Simulation summary

| formula | space group | system | functional | remark | result |
|---|---|---|---|---|---|
| TlPt₅As | P4/mmm | r2SCAN structure | DFT (PBEsol) | - | resistivity–mean free path product for transport along a, constant-λ approximation 41.3 ×10⁻¹⁶ Ω m²; (ρ₀λ)_c, constant mean free path 28.3 ×10⁻¹⁶ Ω m²; resistivity × mean free path (constant MFP, based on direction-averaged conductivity) 35.8 ×10⁻¹⁶ Ω m² |
| alpha-quartz SiO₂ | - | B-Ga pair (B_Si–Ga_Si), charge -1, spin 1/2, about C1 symmetry, nucleus: Ga with 4 O at 1.78 to 1.91 Å, part of the defect, 1.91 Å from the atom with the most spin | PBEsol on HSE06 geometries | - | ⁶⁹Ga quadrupole coupling constant 24.8 MHz; Voronoi atomic spin population ρ -0.003 electrons |
| sphalerite (ZnS) | - | N dopant on a S site (N_S), in its lowest form at each charge | DD-r2SCAN | not checked against measurements | trace of the relaxation volume tensor for q = -1, E_F at the VBM -19.6 Å³; relaxation volume for q = -1, E_F at the CBM -29.5 Å³; rate of change of the formation energy with equibiaxial tensile strain in (001), charge -1, Fermi level at the top of the valence band 78 meV/%; slope of defect formation energy vs. tensile strain, uniaxial stress along [110], charge -1, Fermi level at the valence band edge 40 meV/% |
| Cu₂O(100) surface bearing 5.6 bridging OH groups per nm², representing the native oxide of copper | - | reaction C6H11O* + H2 → C6H12O + H* at a full inhibitor layer of 3-hexyne (bound by hexyne + H* → C6H11*; 2.8 per nm²), 1.43 nm² cell, gas at 10 Pa | transition-state theory on HSE06-D3(BJ)//r2SCAN+rVV10 | r2SCAN+rVV10 missed its lab check on layers' densities and losses; an unconfirmed saddle; with estimated vibrations | log₁₀ of the net reaction rate per surface site (s⁻¹) at 150 °C, side reactions ignored -8.5; log₁₀ of the net reaction rate per surface site (s⁻¹) at 250 °C, side reactions ignored -6.1; log₁₀ of the net reaction rate per surface site (s⁻¹) at 350 °C, side reactions ignored -4.5; log₁₀ of the net reaction rate per surface site (s⁻¹) at 450 °C, side reactions ignored -3.3 |
| N/F co-substituted rutile TiO₂ (1 N and 1 F per 8 f.u., each replacing one O) | - | lowest arrangement found, stress-free, space group Cm | r2SCAN+rVV10 | not checked against measurements | maximum displacement d_max of F from its ideal site 0.06 Å |
| aqueous cleavage of the Si-O bond of Si(CH3)-O at a corner of the cage Si4O6, whose other corners bear H (a cluster model of a low-k organosilicate) by water (helped by H3PO4) | - | 3 further explicit waters, etchant at 1 mol/L, an alternative to the lowest path found, associative path | PBE0-D3(BJ)/SMD//B3LYP-D4 | this method missed its lab check | Gibbs energy of activation at 25 °C taken as the largest increase from the reactants or any preceding minimum 73.1 kJ/mol |
| an O vacancy holding one H in amorphous In-Ga-Zn oxide (In:Ga:Zn = 3:1:1) | - | charge -1, with H bonded to In at 1.84 Å, In at 1.97 Å, In at 2.38 Å, and 2.35 Å from the nearest O | DFT (r2SCAN) | a learned potential made the glass; this method's wavenumbers just missed their lab check | highest harmonic vibrational frequency of H 1426 cm⁻¹; Bader charge of the hydrogen atom -0.45 e |
| CsCl-type OsHf | - | - | PBEsol + Boltzmann transport with electron-phonon scattering | the same calculation in r2SCAN missed its lab check on Hall coefficients for a constant mean free path | ordinary Hall coefficient for ω_cτ ≪ 1 at 295 K (R_H < 0 for electrons) 13.8 ×10⁻¹⁰ m³/C; phonon-limited Hall mobility μ_H at 295 K 380 cm²/(V s) |